First-principles data

| compound | space group | case | method | remark | result |
|---|---|---|---|---|---|
| reduced-density amorphous InGaZnO4 (ρ = 4.75 g cm⁻³) | - | In atom (bonded to 5 O; to 6 O without the defect; 2.33 Å from the defect) at an O vacancy holding two H (charge +2; as one H on metal and a hydroxyl; the missing O was bonded to 2 In and 1 Ga; nearest metals Ga at 1.7 Å, In at 2.0 Å, In at 2.3 Å, In at 3.6 Å and Zn at 4.6 Å) | r2SCAN meta-GGA | not checked against measurements; a learned potential made the glass; without the cell's charged background, about 0.2 eV higher per unit of positive charge; with the core hole its sign may differ | initial-state In 1s binding-energy shift (relative to its element's mean in the defect-free film) 0.52 eV; initial-state In 1s binding-energy shift (relative to the same atom without the defect) 0.64 eV |
| TiN(111) covered by 2/3 ML O + 1/3 ML OH, both on the N sites that continue the bulk lattice | - | N atom (in C6H18HfN3; bonded to 2 C and Hf; one of 3 alike) of the adsorbed product of the step O-H* + Hf(NMe2)4 → O-Hf(NMe2)3* + HNMe2, coverage 1.08 × 10¹⁴ cm⁻² | r²SCAN ΔSCF on r²SCAN+rVV10 geometries | not checked against measurements; an idealized termination; the product may have lower forms; the hole is probably overscreened in this small cell | core-level N 1s binding-energy shift (relative to N bonded to 2 C and Hf in gaseous Hf(NMe2)4, after adding the adsorbate-free surface's work function) -0.77 eV; final-state (screening) part of the N 1s shift (relative to N bonded to 2 C and Hf in gaseous Hf(NMe2)4, after adding the adsorbate-free surface's work function) -1.14 eV |
| Ag on Nb(100) in pseudomorphic registry | - | 1 ML thick | r²SCAN+rVV10 | - | work function 4.35 eV; shortest distance from the first layer to substrate Nb 2.91 Å; Bader charge per atom of the first layer -0.47 e; magnitude of the top layer's Hirshfeld spin moment per atom 0.00 μB; top layer's d-band centre relative to the Fermi level -4.57 eV |
| ordered Hf0.5Zr0.5O2 | Pc, #7 | substitutional nitrogen impurity at the oxygen site neighboring an oxygen vacancy defect, polar orthorhombic phase, Hf and Zr in alternate (001) planes, charge +3, at a 3-fold site of O, C1 symmetry, local vibrational mode: the only one, mainly a stretch of O-N | r2SCAN meta-GGA | may lie within the host's longitudinal optical band | share of the mode's kinetic energy (on the defect's N) 0.52; share of the mode's kinetic energy (on an O 1.51 Å from the defect's N) 0.39 |
| β-Si3N4(10-10) with 4.5 NH2 and 4.5 NH per nm² | - | etch step (*N)3Si(NH2) + H2O(g) → (*N)3Si(OH) + NH3(g) (H2O replacing NH2), 1.32 nm² cell | transition-state theory on RPBE//r²SCAN+rVV10 | r2SCAN+rVV10 missed its lab check on barriers | log10 of the rate of crossing the barrier in s⁻¹ (from the gas at 1 Torr, per free site, 25 °C) -20.2; log10 of the rate of crossing the barrier in s⁻¹ (from the gas at 1 Torr, per free site, 250 °C) -10.8; log10 of the rate of crossing the barrier in s⁻¹ (from the gas at 1 Torr, per free site, 600 °C) -5.7; log10 of the rate constant of crossing the barrier in s⁻¹ (from the adsorbed state, 25 °C) -12.3 |
| bixbyite-In2O3(001)/a-Al2O3 heterostructure | - | In atom (bonded to 6 O at 2.15 to 2.33 Å; 1.0 Å into the bixbyite In2O3 from the interface) in a stack | HSE06 hybrid DFT | one small model of the interface | intrinsic-atomic-orbital (IAO) charge of In (ground state) 1.27 e |
| bare GaN(11-20) | - | reaction Sc (adatom) + Ga (top layer) → Sc (top layer) + Ga (adatom) (an adatom's exchange into the top layer), 1.14 nm² supercell | rev-vdW-DF2//r²SCAN+rVV10 | not checked against measurements | activation barrier (from an intermediate) 0.07 eV; reverse barrier 1.86 eV |
| hydroxylated m-ZrO2(-111) surface at a bridging OH coverage of 4.5 nm⁻² | - | band of the O-H stretch of OH bonded to two Zr (one mode per cell) at the reacting site before the step O-H* + SiMe3(NMe2) → O-SiMe3* + HNMe2, 1.3 nm² surface cell | r²SCAN+rVV10 | - | mean length of the stretching bonds 0.964 Å; Cartesian force constant between the bond's two atoms (along the bond) 48.6 eV/Å² |
| bare Ru(0001) surface | - | C atom (bonded to O and Ru, and to 3 Ru of the surface; one of 2 alike) of intact adsorbed RuCpEt(CO)2, coverage 0.99 × 10¹⁴ cm⁻² | r²SCAN ΔSCF on r²SCAN+rVV10 geometries | its lab check passed, but had no case like this; at best metastable, as a reacted form is lower | core-level C 1s binding energy (from the Fermi level, calibrated to one measured line) 285.32 eV |
| amorphous SiO2 with 4.1 OH per nm² | - | reaction O-H* + HfCp2Me2 → O-Hf(C5H5)2Me* + CH4 (HfCp2Me2 = bis(cyclopentadienyl)dimethylhafnium) at a full inhibitor layer of trimethoxy(propyl)silane (bound by Si(nPr)(OMe)3 + H* → SiC5H13O2* + CH4O; 2.8 per nm²), 1.45 nm² cell | optB88-vdW//r²SCAN+rVV10 | not checked against measurements; from a constrained structure, not a true saddle; one patch of a glass that a learned potential made; the slab has a lower form | transition-state energy (relative to the separated reactants) 3.94 eV; activation barrier (from the adsorbed state) 4.77 eV; shift of the transition-state energy by the inhibitor (inhibited less uninhibited surface, each at its best site) 4.99 eV |
| amorphous 2:2:1 indium-gallium-zinc oxide | - | O atom (neighbours Ga at 1.85 Å (which has 4 O), Ga at 1.87 Å (4 O), In at 2.05 Å (5 O)), pristine, quenched model 8 | HSE06 ΔSCF on r²SCAN geometries | not checked against measurements; a learned potential made the glass | core-level O 1s binding-energy shift (relative to its element's mean in the defect-free film) 0.52 eV |
| polar orthorhombic (Pca21) Hf0.5Zr0.5O2 with Be on 3.12% of the cation sites and compensating vacancies on 1.56% of the O sites | - | single-domain (001) epitaxial film at 0% in-plane biaxial strain, single Zr16Hf15BeO63 SQS, 1 ∥ long axis, 3 ∥ polarization defined relative to the fluorite phase | r2SCAN meta-GGA | not checked against measurements | elastic constant C11 346 GPa; elastic constant C22 384 GPa; elastic constant C33 377 GPa; elastic constant C23 124 GPa; elastic constant C13 100 GPa; elastic constant C12 133 GPa |